First-principles data

We ran HSE06 on r2SCAN geometries on a Ga atom (bonded to 4 O at 1.83 to 1.89 Å) in low-density non-crystalline InGaZnO4 (mass density 5.24 g/cm³) (defect-free, quenched sample 2) (remark: such values missed their lab check; a learned potential made the glass) and found that its ⁷¹Ga quadrupolar coupling constant C_Q is 11.9 MHz.